the gas-phase silylation Ru(Me-amd)2(CO)2 + Si2H6 → Ru(Me-amd)(SiH3)(CO)2 + SiH3N(C(CH3)(NCH3))(CH3), Me-amd: N,N'-dimethylacetamidinate by r2SCAN-D4//ωB97X-D3(BJ) (ωB97X-V for some structures) (remark: not checked against measurements) -> enthalpy change of the reaction at 298 K -38.6 kJ/mol
reaction Ti(N(CH3)2)2* → Ti(N(CH3)2)* + N(CH3)2* on Si-terminated C54-TiSi2(111) by r2SCAN+rVV10//rev-vdW-DF2 (remark: the same calculation in rev-vdW-DF2 missed its lab check) -> transition-state energy relative to the adsorbed reactant 0.23 eV